Formula	Space group	Theory	Vibrationally corrected equilibrium volume at 300 K (machine learning interatomic potential) [Å³/atom]
monoclinic Sc2W3Si4	P21/c, no. 14	a learned potential, at 300 K with vibrations, on a structure that the potential relaxed and DFT didn't	15.49